DFT results

Calculations on a free-standing rutile (P42/mnm) GeO<sub>2</sub>(110) slab with 4 cation layers (2×1 slab model with a 36 Å² cross section, 4 H<sub>2</sub>O added to each of its two faces) with LDA on r2SCAN+rVV10 geometries (remark: the same calculation in r2SCAN+rVV10 missed its lab check) yield a specific surface energy (mean of both faces, relative to the crystal and free H2O at 0 K) of -1.37 J/m² and a ΔE per adsorbed H<sub>2</sub>O with respect to the clean film (negative when adsorption is favored) of -1.477 eV.

Calculations on a free-standing rutile (P42/mnm) TiO<sub>2</sub>(110) slab with 4 cation layers (2×1 slab model with a 38 Å² cross section, 4 HF added to each of its two faces) with one-shot HSE06 on r2SCAN+rVV10 orbitals and geometries (remark: not checked against measurements) yield a specific surface energy (mean of both faces, relative to the crystal and free HF at 0 K) of -0.88 J/m² and a ΔE per adsorbed HF with respect to the clean film (negative when adsorption is favored) of -0.800 eV.

Calculations on a free-standing (100) slab of nonpolar orthorhombic (Pbcn) HfO<sub>2</sub> with 8 cation layers (hkl relative to a 4.9 Å × 5.7 Å × 5.2 Å cell, unpassivated) with HSE06 on r2SCAN+rVV10 geometries (remark: not checked against measurements) yield a specific surface energy (mean of both faces) of 1.94 J/m², an energy difference E − E<sub>m</sub> (m: bulk monoclinic P21/c phase) of 514.6 meV per cation, a bulk energy difference ΔE, parent phase minus monoclinic (P21/c) phase of 65.5 meV per cation and a magnitude of the vacuum-level offset between the two faces of 0.00 eV.

With LDA on r2SCAN+rVV10 geometries, we obtain for a free-standing (111) film of 5 cation layers cut from monoclinic (P21/c) Hf0.5Zr0.5O2 (Hf and Zr in alternate planes, with 3 NH3 taken up on each face per 49 Å² cell) (remark: not checked against measurements) a specific surface energy (mean of both faces, relative to the crystal and free NH3 at 0 K) of 0.22 J/m², a total energy referenced to the bulk monoclinic (P21/c) crystal and isolated NH<sub>3</sub> molecules at T = 0 K of 68.2 meV per cation and a ΔE per adsorbed NH<sub>3</sub> with respect to the clean film (negative when adsorption is favored) of -1.381 eV.

With one-shot HSE06 on r2SCAN+rVV10 orbitals and geometries, we obtain for a vacuum-separated ZrO<sub>2</sub> (001) slab containing 6 cation planes and constructed from the non-centrosymmetric orthorhombic structure (space group Pca2_1) (in-plane lattice biaxially strained by -1.5%, c is the polar axis, negative face decorated with H⁺ and positive face with OH⁻, each at 1 per 26 Å²) (remark: not checked against measurements) a specific surface energy (mean of both faces, relative to the equally strained crystal and free H2O at 0 K) of 1.19 J/m², an energy relative to the bulk monoclinic (P21/c) phase without strain and free H2O at 0 K of 399.9 meV per cation and an energy of the corresponding bulk at the same strain with respect to unstrained monoclinic (P21/c) bulk of 80.7 meV per cation.

Calculations on NbSi<sub>2</sub>(11-21) surface (No. 181) (outer planes as cut: NbSi/Si/Si/NbSi at depths of 0.0/0.1/1.5/1.6 Å) with rev-vdW-DF2 (remark: not checked against measurements) yield a specific surface energy of 2.66 J/m².

Calculations on NiSi(201) surface (No. 62) (outer planes as cut: Si/Ni/Si/Ni at depths of 0.0/0.4/0.5/0.6 Å, axes: 5.2 × 3.4 × 5.6 Å) with rev-vdW-DF2 (remark: not checked against measurements) yield a specific surface energy of 2.34 J/m².

With r2SCAN+rVV10//rev-vdW-DF2, we obtain for ScSi(130) surface (No. 63) (outer planes as cut: Sc/Si/Si/Sc at depths of 0.0/0.4/1.7/2.1 Å, axes: 4.0 × 9.9 × 3.7 Å) (remark: not checked against measurements) a specific surface energy of 2.48 J/m².